Simulation summary

According to HSEsol, Y6In5Ga (space group No. 12) has a density of electronic states g(E) within roughly 0.4 eV on either side of the Fermi level of 0.440 states/eV per atom.
At the DFT (PBEsol) level, Ca3Au9Sn2 (space group No. 12) shows a density of electronic states g(E) within roughly 0.4 eV on either side of the Fermi level of 0.380 states/eV per atom.
At the DFT-LDA level, neutral S_i in Zr3AlS (space group No. 63) (30 atoms per supercell) shows a density of electronic states g(E) within roughly 0.4 eV on either side of the Fermi level of 0.621 states/eV per atom.
According to r2SCAN meta-GGA, neutral Mg_Sc (next to 12 Fe, 1 Mg and 3 Sc) in MgSc3Fe8 (space group No. 160) (36 atoms per supercell) has a density of electronic states g(E) within roughly 0.4 eV on either side of the Fermi level of 0.787 states/eV per atom, a spin polarization near the Fermi level of -53.10 %, a net spin magnetic moment per cell of 48.95 μ_B and a maximum spin magnetic moment on a single atom of 2.634 μ_B.
At the HISS level, Zr substituting for Ca in Ca2Pd3Zn (space group R-3m) (1 in 8) shows a density of electronic states g(E) within roughly 0.4 eV on either side of the Fermi level of 0.351 states/eV per atom.
According to HSE06 hybrid DFT, V3Mo3B4 (space group No. 5) has a density of electronic states g(E) within roughly 0.4 eV on either side of the Fermi level of 0.328 states/eV per atom.
According to r2SCAN+SOC, IrRuRh3Pt2 (space group Cm) has a density of electronic states g(E) within roughly 0.4 eV on either side of the Fermi level of 1.217 states/eV per atom.
According to r2SCAN meta-GGA, Hg_Ag in MgSc4AgZn2 (space group No. 166) (doped with 25% mercury) has a density of electronic states g(E) within roughly 0.4 eV on either side of the Fermi level of 0.774 states/eV per atom.